Computed values

crystal; system; method; remark; ΔE‡ (from the adsorbed state) [eV]; apparent barrier referenced to separated reactants [eV]; backward reaction barrier [eV]
clean (110)-oriented GaAs surface; "reaction NH2N(CH3)2(g) → NH2* + N(CH3)2* (dissociative adsorption; NH2 goes to the As atom and N(CH3)2 to the Ga atom) at two bonded surface atoms (bare Ga and bare As), 1.35 nm² cell"; RPBE//r2SCAN+rVV10; "r2SCAN+rVV10 missed its lab check on barriers; a spin crossing wasn't calculated"; 1.63; 1.11; 1.18